Calculated properties

Crystal & Space group & Theory & Result & experimental value \\
\hline
CuS2 & Pa-3 & PBEsol & DOS near E$_{F}$ (about ±0.4 eV) 0.494 states/eV per atom; arithmetic mean of the Voigt and Reuss shear moduli 40.59 GPa; VRH-averaged elastic modulus E 106.4 GPa; elastic tensor component C$_{11}$ 138.6 GPa; elastic tensor component C$_{12}$ 71.32 GPa; elastic tensor component C$_{44}$ 46.01 GPa & - \\
tetragonal Al1 Ta1 & P4/mmm & PBE & DOS near E$_{F}$ (about ±0.4 eV) 0.428 states/eV per atom & - \\
Mg4NiAg3Sb4 & P-43m & PBEsol & DOS near E$_{F}$ (about ±0.4 eV) 0.239 states/eV per atom; highest zone-center phonon frequency of the computed cell 220.8 cm⁻¹ & - \\
γ-titanium monoaluminide & - & r2SCAN & DOS near E$_{F}$ (about ±0.4 eV) 0.793 states/eV per atom; Drude ħω_p (rms average over x, y and z) 4.980 eV; intraband plasma frequency ω$_{p}$ (E ∥ ab) 5.172 eV; ω$_{p}$ ∥ c 4.572 eV; product of resistivity and electron mean free path, averaged over directions 9.171 10⁻¹⁶ Ω m²; basal-plane ρλ 8.548 10⁻¹⁶ Ω m² & - \\
rock-salt scandium mononitride & - & PBE & DOS near E$_{F}$ (about ±0.4 eV) 0.036 states/eV per atom & - \\
cubic elemental silver & Fm-3m & PW91 & DOS near E$_{F}$ (about ±0.4 eV) 0.272 states/eV per atom; Drude ħω_p (rms average over x, y and z) 8.992 eV; product of resistivity and electron mean free path, averaged over directions 8.691 10⁻¹⁶ Ω m² & plasma energy 9.02 eV (Drude fit to optical data) \\
CsCl-type OsAl & - & vdW-DF-C09 & DOS near E$_{F}$ (about ±0.4 eV) 0.679 states/eV per atom & - \\
fcc iridium & Fm-3m & PBE & DOS near E$_{F}$ (about ±0.4 eV) 0.997 states/eV per atom & - \\